crystal; space group; system; theory; computed energy gap [eV]
orthorhombic Ti3MoC3(001) slab; Cmcm, no. 63; 10.7 Å thick; HSE12s; 0.00
monoclinic InRhF6; C2/m, no. 12; nanosheet, 1L; HSE12; 4.73